Simulation summary

We ran r2SCAN+rVV10 on chlorine difluoride (ClF2) (space group P1) and found that its calculated density is 2.28 g/cm3 and its cohesive energy per atom is 1.65 eV/atom.
We ran r2SCAN+rVV10 on K2NiAs2 (space group Cmcm) and found that its calculated density is 3.71 g/cm3, its signed distance to the hull of all other phases (positive above) is -20 meV per atom and its cohesive energy per atom is 3.10 eV/atom.
We ran DFT-r2SCAN on cesium hexafluoroosmate(V) (CsOsF6) (space group F-43m) and found that its calculated density is 3.80 g/cm3, its signed distance to the hull of all other phases (positive above) is 41 meV per atom and its cohesive energy per atom is 4.15 eV/atom.
We ran DFT-PBE on RbSmSe2 (space group R-3m) and found that its calculated density is 5.04 g/cm3 and its signed distance to the hull of all other phases (positive above) is -157 meV per atom.
When Sr2MnSbO6 (space group Fm-3m) is calculated with DFT-r2SCAN, the calculated density is 6.00 g/cm3, the signed distance to the hull of all other phases (positive above) is 16 meV per atom, the cohesive energy per atom is 5.11 eV/atom and the Fermi-level density of states is 0.15 per eV per atom.
We ran DFT-r2SCAN on NbO(AsO4) (space group P4/n) and found that its calculated density is 4.67 g/cm3 and its cohesive energy per atom is 5.47 eV/atom.
When Ba3InO3N (space group Pmn2_1) is calculated with r2SCAN+rVV10, the calculated density is 6.16 g/cm3 and the cohesive energy per atom is 4.84 eV/atom.
We ran DFT-r2SCAN on L21 Ni2ZrGa and found that its calculated density is 8.30 g/cm3, its signed distance to the hull of all other phases (positive above) is 66 meV per atom, its cohesive energy per atom is 5.00 eV/atom and its Fermi-level density of states is 0.80 per eV per atom.